DFT results

With r2SCAN+U, we obtain for monoclinic Mg4W2O9 [C2/c] a W 5d orbital occupancy per atom of 3.2, a tungsten 5d band centre (filled states only, valence band top at zero) of -5.50 eV, an O 2p orbital occupancy per atom of 5.2 and an oxygen 2p band centre (filled states only, valence band top at zero) of -4.65 eV.
With r2SCAN+U, we obtain for rhombohedral InUBr6 [R-3] an In 5s orbital occupancy per atom of 1.9, an indium 5s band centre (filled states only, valence band top at zero) of -2.24 eV, an In 5p orbital occupancy per atom of 0.8, a U 6d orbital occupancy per atom of 2.5, a U 5f orbital occupancy per atom of 2.7 and a uranium 5f band centre (filled states only, valence band top at zero) of -1.57 eV.